DFT results

Calculations on sodium copper trifluoride [Pnma] with r²SCAN+D4 (remark: doubtful) yield a directional harmonic mean hole mass ⟨1/m_h*⟩⁻¹ of 7.120 mₑ.

With r²SCAN+D3(BJ)-ATM, we obtain for the neutral Hg vacancy (next to 1 Se and 3 Te) in Hg2 Se2 Te5 Zn5 [P1] (supercell size: 28 atoms, reference: pure elements) a formation energy of 1.55 eV.

With PBEsol, we obtain for a Ru-for-Fe substitution (3-fold site) in iron tin bismuth oxide Fe2SnBiO6 [R3] (site fraction 1/8) (remark: not the ground state) a ΔE_sub of 0.91 eV.

Calculations on Hg substituting for Cd (site 2 of 3) in Cd3Zn2S3Te2 [Cm] (1 in 9) with r²SCAN yield a computed largest energy gap near the Fermi level of 0.908 eV and a computed highest occupied to lowest unoccupied eigenvalue gap of 0.908 eV.

With PBEsol, we obtain for the neutral Pt vacancy (site 2 of 2) in ruthenium platinum nickel germanide RuPt4NiGe4 [Amm2] (simulation box of 30 atoms) an electronic density of states near the Fermi level (within about 0.4 eV) of 0.482 states/eV per atom.

Calculations on the neutral Ac vacancy in sodium actinium iron hydride NaAcFeH6 [P3m1] (simulation box of 54 atoms) with r²SCAN yield a mean radial shift ⟨Δr⟩ of the defect's first neighbours (negative if inward) of 0.085 Å and a max. displacement of host atoms of 0.263 Å.

Calculations on the ordered Hg0.4Zn0.6Te(11-20) surface [R3m] (8.8 Å thin film) with r²SCAN+D3(BJ) (remark: doubtful: it includes the strain energy of another functional's geometry) yield a surface formation energy of 0.32 J/m².

With r²SCAN, we obtain for the (1 1 0) face of Co-Pt compound Co3Pt5 [P4/mmm] (3.8 Å thin film) (remark: doubtful: it includes the strain energy of another functional's geometry) a surface formation energy of 2.20 J/m².

With HSE06, we obtain for a Sb-for-Au substitution in A15 V3Au (x_Sb = 12.5%) an electronic density of states near the Fermi level (within about 0.4 eV) of 0.698 states/eV per atom.

Calculations on a Pd-for-S substitution in sulfur trioxide [P2_1/c] (site fraction 1/8) with r²SCAN (remark: doubtful: it includes the strain energy of another functional's geometry) yield a ΔE_sub of 6.28 eV.

With r²SCAN+SOC, we obtain for a neutral In vacancy in Ti6PdIn [Pm-3] (32-atom cell, from the pure elements) a formation energy of 3.54 eV.

Calculations on the cadmium oxide(10-11) surface [P6_3/mmc] (8.2 Å thin film) with HSE06 yield an electron affinity χ of 5.16 eV.

With PBEsol, we obtain for a neutral K-on-La antisite in KLaTi2O6 [Imm2] (40-atom cell) a computed largest energy gap near the Fermi level of 1.981 eV and a computed highest occupied to lowest unoccupied eigenvalue gap of 0.000 eV.

Calculations on Cd1 Li3 Rb3 S6 Zn2 [F222] with SOGGA11 (remark: doubtful: it includes the strain energy of another functional's geometry) yield a ΔH_f of -0.98 eV atom⁻¹.

With rev-vdW-DF2, we obtain for a Hf-for-W substitution in tungsten aluminum oxide WAlO4 [C2/m] (site fraction 1/8) (remark: doubtful: it includes the strain energy of another functional's geometry) a ΔE_sub of -3.62 eV.

Calculations on an In-for-Ga substitution in Ga-Al compound Ga2Al [P4/mmm] (site fraction 1/36) with LDA (remark: doubtful: it includes the strain energy of another functional's geometry) yield a ΔE_sub of 0.21 eV.

With PBEsol, we obtain for the Pd-Au-Al compound Pd3Au2Al [Cmmm] an electronic density of states near the Fermi level (within about 0.4 eV) of 0.303 states/eV per atom, a polycrystalline shear modulus in the Voigt-Reuss-Hill approximation of 45.82 GPa, a VRH Young's modulus of 126.8 GPa and a VRH Poisson's ratio of 0.384.

Calculations on the (10-11) face of Co-Pd compound Co4Pd [P-3m1] (8.8 Å thin film) with PBEsol yield a workfunction of 4.79 eV.

With rev-vdW-DF2, we obtain for an I-for-Se substitution (site 2 of 4) in 4Hc-tantalum diselenide (site fraction 1/24) an electronic density of states near the Fermi level (within about 0.4 eV) of 0.652 states/eV per atom.

Calculations on the discandium carbide(10-10) surface [P-3m1] (11.4 Å thin film) with HSE06 yield an electronic density of states near the Fermi level (within about 0.2 eV) of 0.651 states/eV per atom.

Calculations on the Pb4 S1 Se4 Sn1(11-20) surface [R3m] (4.3 Å thin film) with HSE06 yield an ionization potential (IP) of 5.03 eV.

Calculations on the F1 K2 N2(0 1 0) surface [C2/m] (5.7 Å thin film) with HSE06 yield a workfunction of 1.26 eV.

Calculations on NdSF [P4/nmm] with PBEsol+U yield a highest spin magnetic moment among all atomic sites of 2.853 μ_B.

With r²SCAN, we obtain for an Ag-for-Ru substitution in Ru-Al compound RuAl2 [I4/mmm] (site fraction 1/16) a computed highest occupied to lowest unoccupied eigenvalue gap of 0.000 eV.